According to RPBE//r2SCAN+rVV10, a neutral N atom on Si's site in clean Si(001)-2×1 covered by a two-atomic-layer Ge overlayer (2.36 nm² slab cell) (remark: r2SCAN+rVV10 missed its lab check; includes a rearrangement of the surface) has a segregation energy from layer 9 to layer 3 (beneath a dimer row), negative if favorable of -1.06 eV, an E(layer 4, between dimer rows) − E(layer 9) of -0.23 eV, a layer-9-to-layer-4 segregation energy, beneath-dimer-row position, negative values favour segregation of -1.12 eV and an energy of the atom in the sixth layer relative to the ninth layer of -0.06 eV.